DFT results

formula	space group	system	functional	remark	result
cyclo[CCH(O)CH2CH2CCHCH2CH2]_ad + O_ad → cyclo[CCCH2CH2CCH(O)CH2CH2]_ad + OH_ad on the (100) surface of Ir	-	-	RPBE//rev-vdW-DF2	-	activation energy E_a (reference: reactants adsorbed separately) 1.14 eV
CH2C(CH)N on θ-CuAl2(101), Al/Cu termination	-	-	RPBE//rev-vdW-DF2	the same calculation in rev-vdW-DF2 missed its lab check	formation energy w.r.t. CH4(g) + NH3(g) + H2(g) 4.72 eV
WO3 glass	-	reaction W-O + NH3 → W-NH2 + H-O of one molecule with one W-O bond, at one 1.69 Å bond picked as typical, with the attacked W bonded to 6 O, and the leaving O to 1 W, before the molecule comes	r2SCAN+rVV10	a learned potential made the glass; its cells are open ones, with large voids	Bader charge on the attacked W atom 2.97 e; Bader charge q(O) of the leaving atom -0.80 e
hydroxylated monoclinic HfO2(-111), with 2.3 terminal OH and 2.3 bridging OH per nm²	-	gain peak (mostly the antisymmetric deformation of CH3 bonded to C; the lower in wavenumber of 2 such) in the infrared difference spectrum (after less before, reacting groups only, field normal to the surface, 20 cm-1 line width) of the step O-H* + GaEt3 → O-GaEt2* + C2H6, 1.3 nm² cell	r2SCAN+rVV10	such values missed their lab check in r2SCAN+rVV10; the product may have lower forms	harmonic normal-mode frequency 1470 cm⁻¹
one Br guest atom on free-standing monolayer 1H-MoS2 with a top-and-bottom pair of V_S (closest possible)	-	-	transition-state theory on r2SCAN+rVV10	not checked against measurements; bonds of the sheet break open; new bonds form within the sheet; the atom probably desorbs more easily than it passes; rough, by a factor of ten or more; no tunnelling	log10 of the rate constant in s⁻¹ for crossing the barrier through the sheet from the landing site at 25 °C -54.7; log₁₀ of the TST pre-exponential factor in s⁻¹ for through-sheet crossing from the landing site, 25 °C 12.4; log10 of the rate constant in s⁻¹ for crossing the barrier through the sheet from the landing site at 400 °C -17.3; log₁₀ of the TST pre-exponential factor in s⁻¹ for through-sheet crossing from the landing site, 400 °C 12.4
tetragonal perovskite BaTiO3	-	Rh on the Ba site	hybrid DFT (HSE06)	the perfect host is probably unstable at 0 K	closest rhodium–oxygen distance, charge state +3 1.86 angstrom; Δr(Rh) from the lattice site, q = +3 1.08 angstrom; closest rhodium–oxygen distance, charge state +2 1.88 angstrom; Δr(Rh) from the lattice site, q = +2 1.04 angstrom; closest rhodium–oxygen distance, charge state +1 1.90 angstrom; Δr(Rh) from the lattice site, q = +1 1.03 angstrom
O-precovered Mo(110) (10.7 O per nm²) with adsorbed CH3CHI	-	cell cross-section 1.12 nm^2	rev-vdW-DF2	the layer rearranges into a higher form than its reference, and a lower one may exist; an adsorbed state may be short-lived; the layer has a lower arrangement that the search missed	shortest C–Mo bond length between adsorbate and surface 2.23 angstrom; shortest H–Mo bond length between adsorbate and surface 2.13 angstrom; shortest I–Mo bond length between adsorbate and surface 2.89 angstrom; r_max(C–H), adsorbate-internal bonds 1.12 angstrom; C–C bond distance in the adsorbate 1.52 angstrom; intramolecular C–I bond length of the adsorbed species 2.28 angstrom
beta-Ga2O3	C2/m	Ca on Ga's site next to interstitial Ga, in its lowest form at each charge	DD-r2SCAN	not checked against measurements	defect relaxation volume for q = 0 31.2 Å^3; dE_f/dε for biaxial strain in the (001) plane, tension positive, q = 0 -556 meV/%; slope of defect formation energy vs. axial tensile strain, uniaxial stress in the [100] direction, q = 0 -167 meV/%
In-Ga-Zn oxide (amorphous, 3:1:1 metal atomic ratio)	-	O atom (bonded to 3 In and 1 Zn; 3.38 Å from the defect) at interstitial H (charge -1; as H on metal; nearest metals Zn at 1.6 Å, In at 2.3 Å, In at 2.6 Å, Zn at 3.7 Å and Ga at 3.7 Å)	HSE06 on r2SCAN geometries	such values missed their lab check; a learned potential made the glass; usually not the lowest form at this charge; includes a lasting rearrangement of the glass	¹⁷O NMR quadrupolar coupling parameter C_Q -2.28 MHz
monoclinic ZrO2	-	O vacancy next to Ca on the Zr site, charge +1, spin 1/2, on the O site with 3 Zr at a mean 2.09 Å, about C1 symmetry, nucleus: Zr with 7 O at 2.05 to 2.25 Å, 2.25 Å from the atom with the most spin	PBEsol on HSE06 geometries	this charge is never the stable one	⁹¹Zr quadrupole coupling constant C_Q -28.9 MHz; net spin within the atom's Voronoi cell -0.012 electrons
a-In-Ga-O (cation ratio In:Ga = 1:5)	-	O atom (bonded to 3 Ga; 3.51 Å from the defect) at an O vacancy (charge 0; the missing O was bonded to 1 In and 2 Ga; nearest metals Ga at 1.4 Å, In at 1.7 Å, Ga at 2.6 Å, Ga at 3.5 Å and Ga at 3.5 Å)	HSE06 on r2SCAN geometries	such values missed their lab check; a learned potential made the glass; includes a lasting rearrangement of the glass	¹⁷O NMR quadrupolar coupling parameter C_Q 5.58 MHz
wurtzite AlN	P63mc	N on Al's site, charge +3, Cs symmetry	RPBE at r2SCAN's lattice	-	average N–N bond length over 3 bonds to the defect N 1.378 angstrom
Pt/Co(0001) (single adatom, B step, triangular microfacet)	-	-	RPBE	the same calculation in r2SCAN+rVV10 missed its lab check on metal adatoms; the adatom is metastable, as it's lower once it enters or rearranges the surface	ΔE_ads at the bottom of the step, from the free atom (negative for exothermic adsorption) -5.165 eV
hydrogenated amorphous silicon carbonitride (a-SiCN:H, 21 at.% H, Si46N32C26H28 cell)	-	reaction Si-H + HCl → Si-Cl + H2 of one molecule with one Si-H bond, at one 1.49 Å bond picked for a low transition state and for a low product, with the attacked Si bonded to 1 H, 2 N and 1 C, and the leaving H to 1 Si	rev-vdW-DF2 on r2SCAN+rVV10 geometries	the same calculation in r2SCAN+rVV10 missed its lab check on reaction energies; the glass is a bond-switching model; this glass's gap and easiest reactions may be those of defects	ΔE_rxn (vs. free molecule + empty glass, by-product removed to the gas phase, negative = favourable) -1.15 eV
aqueous GeH2(SiH3)-SiH3 + HF2⁻ reaction (Ge–Si cleavage, SiGe cluster model)	-	no explicit water beyond the model, etchant concentration 1 mol·L⁻¹, direct mechanism, no adduct formed	ωB97M-V/C-PCM//B3LYP-D4	this method missed its lab check; the change with temperature is unreliable; with so few waters the barrier may be far off; ωB97M-V's barriers for Ge and SiGe are far above those from measured etch rates	log10 k (Eyring, per bond, k in s⁻¹, 80 °C, 1 M etchant) -9.1
In-Ga-Zn oxide (amorphous, 1:4:1 metal atomic ratio)	-	O atom (bonded to 2 In and 2 Ga; 3.91 Å from the defect) at interstitial H (charge +1; as a hydroxyl; nearest metals Ga at 2.3 Å, Ga at 2.4 Å, Ga at 2.7 Å, Ga at 3.0 Å and Ga at 3.0 Å)	LAK on r2SCAN geometries	such values missed their lab check; a learned potential made the glass	¹⁷O NMR quadrupolar coupling parameter C_Q 3.94 MHz
rocksalt-structured ZnO with substitutional Si (4.17% of cation sites) and charge-compensating cation vacancies (4.17% of cation sites)	-	fully relaxed, single Zn44Si2O48 SQS	r2SCAN+rVV10	-	mean Bader net atomic charge on zinc 1.34 e; mean Bader net atomic charge on silicon 3.29 e; mean Bader net atomic charge on oxygen -1.36 e
diamond cubic Si	Fd-3m	Bi on Si's site next to Zn on Si's site, charge 0, spin 1/2, about Cs symmetry	r2SCAN on HSE06 geometries	probably depends on the cell's size	spin population summed over all Bi atoms 0.01 electrons; spin population summed over all Si atoms 0.90 electrons; spin population summed over all Zn atoms 0.09 electrons
In-Ga-Zn oxide (amorphous, 10:1:1 metal atomic ratio)	-	In atom (bonded to 4 O; 3.67 Å from the defect) at an O vacancy with one H 3.1 Å away (charge -1; as H on metal; the missing O was bonded to 4 In; the metals nearest to the vacant site are In at 1.7 Å, In at 1.9 Å, In at 2.2 Å, In at 3.1 Å and In at 3.7 Å)	DFT (r2SCAN)	not checked against measurements; a learned potential made the glass; it may ionize in a larger cell; metals trap two of the electrons, and in HSE06 such forms are almost never as stable as charge +1; without the cell's charged background, about 0.2 eV higher per unit of positive charge; with the core hole its sign may differ	initial-state In 1s binding energy relative to the average for indium in the defect-free film 0.15 eV; initial-state In 1s core-level shift (CLS) from the same atom's binding energy in the pristine structure 0.10 eV
WC	P-6m2	Cr on the W site, chemical-potential range limited by precipitation of the pure elements or by vacancies forming spontaneously, without other compounds as competing phases	PBEsol on r2SCAN geometries	not checked against measurements	defect formation energy of dissolved Cr, W-rich chemical potentials, bulk Cr reference 0.74 eV; defect formation energy of dissolved Cr, C-rich chemical potentials, bulk Cr reference 0.25 eV
ordered Mg0.25Zn0.75Se	P-43m	Ru on the Zn site, ordered alloy	r2SCAN with HSE06 band edges	such peaks were too low in GaN	peak emission energy E_em for electron capture at charge +2 (if radiative) 1.74 eV
V single atom on free-standing 1H-phase MoS2 monolayer with one Re dopant occupying one Mo site	-	-	rev-vdW-DF2 on r2SCAN+rVV10 geometries	the same calculation in r2SCAN+rVV10 missed its lab check	E_TS (through-sheet penetration, free atom = 0) -2.10 eV; saddle-point energy for permeation through the sheet, relative to an adatom on the pristine sheet 0.56 eV
4H-SiC	-	Mg on the Si site, 4H polytype, charge -1, nearly C3v symmetry, local vibrational mode: the 4th highest of 4, mostly of atoms other than the defect's Mg, in a phonon gap	DFT (r2SCAN)	its lab check passed, but had no case like this	²⁴Mg → ²⁶Mg isotope shift of the harmonic frequency (defect Mg atom substituted) -0.7 cm⁻¹
zinc blende ZnO doped with Al on 4.17% of cation sites, charge-compensated by cation vacancies on 2.08% of cation sites	-	fully relaxed, single Zn45Al2O48 SQS	DFT (r2SCAN)	-	unit-cell dimension a 4.542 angstrom